Ru_4 on low-temperature (α) cristobalite SiO2(101), 4.9 Cl·nm⁻², lowest-energy isomer identified, without surface reaction; rev-vdW-DF2 (remark: the same calculation in r2SCAN+rVV10 missed its lab check; may include a change of the surface itself; rests on an intact structure that is metastable against reacting with the surface); energy released per atom when isolated adatoms aggregate into the cluster (positive if exothermic): 2.35 eV; reaction energy for cluster(N) → cluster(N−1) + isolated adatom, all adsorbed: 4.02 eV; ΔE per atom relative to bulk metal: 3.70 eV; cluster binding energy per atom with respect to atoms in vacuum (> 0 if bound): 3.46 eV; fragmentation energy, N → 2 + 2 atoms, both fragments adsorbed: 5.02 eV